Simulation summary

reaction Ti(Cp)* + H* → Ti* + CpH* on Si/Ti-terminated Ti5Si3(0001) / RPBE//rev-vdW-DF2 (remark: this method puts whole depositions too far uphill; the program warned about an electronic state) / ΔrE for separately adsorbed species 2.46 eV
dissociation of adsorbed SiCl2OC(CH3)(CHC(CH3)(O)) into adsorbed SiClOC(CH3)(CHC(CH3)(O)) and an adsorbed Cl atom on the Co/Si-terminated (110) surface of CoSi2 / optB88-vdW//rev-vdW-DF2 (remark: not checked against measurements) / ΔrE for separately adsorbed species -0.03 eV
otherwise H-covered 4H-SiC(11-20), reaction C2H2(g) → C2H2* (addition to dangling bonds; one C atom bonds to each site) at two top atoms that face each other across a trough (bare Si and bare C), surface cell area 1.07 nm² / RPBE//r2SCAN+rVV10 (remark: not checked against measurements) / E_rxn (product vs. separated reactants) -3.88 eV
reaction AlH2(N(CH3)2)* → AlH2* + N(CH3)2* on Al/Cu-terminated η2-CuAl(001) (axes b < c < a) / optB88-vdW//rev-vdW-DF2 (remark: this method puts whole depositions too far uphill) / ΔrE for separately adsorbed species 0.45 eV